When Cd substituting for In (next to 1 Al and 3 Te) in InAlSeTe [P3m1] (1 in 8) is calculated with rev-vdW-DF2 (remark: doubtful: the moment doesn't fit the electron count, so bands are partly filled on this k-mesh), the net spin moment of the cell is 0.556 μB and the largest spin moment on one atom is 0.094 μB.
When a neutral zinc vacancy (site 2 of 3) in Mg1 O2 Zn1 [P3m1] (periodic cell with 36 atoms) is calculated with PBEsol (remark: doubtful: the moment doesn't fit the electron count, so bands are partly filled on this k-mesh), the net spin moment of the cell is 1.755 μB and the largest spin moment on one atom is 0.301 μB.
When a fluorine dopant on an oxygen site in Gd2 O2 Se1 [P$\bar{3}$m1] (F doping level: 25%) is calculated with PBEsol, the net spin moment of the cell is 27 μB and the largest spin moment on one atom is 6.727 μB.
We ran PBE on Ga substituting for Si (site 1 of 3) in ZrSiC2 [P3m1] (11.1% Ga) (remark: doubtful) and found that its net spin moment of the cell is 0.294 μB and its largest spin moment on one atom is 0.021 μB.
When a cadmium dopant on an indium site (site 2 of 2) in Al1 Ga1 In2 O6 [R3] (site fraction 1/8) is calculated with PBEsol (remark: doubtful), the net spin moment of the cell is 1 μB.
When a hafnium dopant on a niobium site in Bi1 Li2 Nb1 O6 [R3] (site fraction 1/4) is calculated with PBE, the net spin moment of the cell is 0.996 μB and the largest spin moment on one atom is 0.132 μB.
We ran PBE on a neutral copper interstitial defect in Ce2 O8 Si1 Sn1 [I$\bar{4}$m2] (periodic cell with 36 atoms) and found that its net spin moment of the cell is 1 μB and its largest spin moment on one atom is 0.281 μB.
We ran PBE+D3(BJ) on a neutral phosphorus vacancy (site 1 of 2) in orthorhombic CdP$_2$ (periodic cell with 24 atoms) and found that its net spin moment of the cell is 0.991 μB and its largest spin moment on one atom is 0.156 μB.
We ran optB88-vdW on a neutral aluminum vacancy in a sheet of Al1 N1 (periodic cell with 32 atoms) and found that its net spin moment of the cell is 3 μB and its largest spin moment on one atom is 0.860 μB.
When a niobium dopant on a tungsten site in a sheet of Se2 W1 (Nb doping level: 11.1%) is calculated with LDA (remark: doubtful), the net spin moment of the cell is 0.390 μB and the largest spin moment on one atom is 0.043 μB.
When an oxygen dopant on a chlorine site in Cl1 K1 (site fraction 1/16) is calculated with LDA, the net spin moment of the cell is 1 μB and the largest spin moment on one atom is 0.976 μB.
When a gold dopant on a beryllium site in Be1 Br2 [P3$_1$21] (site fraction 1/9) is calculated with PBE, the net spin moment of the cell is 0.999 μB and the largest spin moment on one atom is 0.312 μB.
When an aluminum dopant on a tin site in Cs1 I6 Rb1 Sn1 [F$\bar{4}$3m] (site fraction 1/4) is calculated with LDA (remark: doubtful), the net spin moment of the cell is 0.000 μB and the largest spin moment on one atom is 0.000 μB.
When a neutral hafnium interstitial in Ag1 Hf2 Ir1 Sn2 [R3m] (periodic cell with 24 atoms) is calculated with PW91 (remark: doubtful: the moment doesn't fit the electron count, so bands are partly filled on this k-mesh), the net spin moment of the cell is 1.556 μB and the largest spin moment on one atom is 0.580 μB.
We ran r2SCAN on a chlorine dopant on an oxygen site (4-fold site) in Fe1 H2 O5 S1 [C2/c] (site fraction 1/20) and found that its net spin moment of the cell is 15 μB and its largest spin moment on one atom is 3.495 μB.
We ran BLYP on a neutral Sr interstitial in BaSrHf2O6 [Cmmm] (30-atom cell) (remark: doubtful) and found that its net spin moment of the cell is 0.000 μB.
We ran PBE+D3(BJ) on a neutral arsenic interstitial in zinc-blende BAs (periodic cell with 32 atoms) and found that its net spin moment of the cell is 0.957 μB and its largest spin moment on one atom is 0.602 μB.
When an indium dopant on a titanium site in cubic perovskite SrTiO$_3$ (In doping level: 25%) is calculated with mBJ (remark: doubtful), the net spin moment of the cell is 1 μB.
We ran PBEsol on a germanium dopant on an aluminum site in Al2 La1 O6 Sc1 [Imm2] (site fraction 1/8) (remark: doubtful) and found that its net spin moment of the cell is 0.259 μB and its largest spin moment on one atom is 0.050 μB.
When La substituting for Ca in Na2CaOF2 [P4/mmm] (under +1% of biaxial strain in the (001) plane (on the ordered crystal's own axes), 1 in 4) is calculated with PBE+D3(BJ) (remark: doubtful), the net spin moment of the cell is 0.339 μB and the largest spin moment on one atom is 0.080 μB.
We ran PBE on Ga substituting for Pb in Pb2HfTiO6 [P4mm] (1 in 6) and found that its net spin moment of the cell is 1 μB.
We ran r2SCAN on a neutral copper antisite on the selenium site in Cu1 La1 O1 Se1 [P4/nmm] (periodic cell with 32 atoms) and found that its net spin moment of the cell is 1 μB and its largest spin moment on one atom is 0.070 μB.
We ran PBE on an oxygen dopant on a nitrogen site (site 2 of 4) in alpha-Ge$_3$N$_4$ (site fraction 1/16) (remark: doubtful) and found that its net spin moment of the cell is 0.184 μB and its largest spin moment on one atom is 0.013 μB.
We ran LDA on a neutral Sn vacancy (site 1 of 2) in Sn3GeO8 [Immm] (24-atom cell) and found that its net spin moment of the cell is 3.929 μB and its largest spin moment on one atom is 0.506 μB.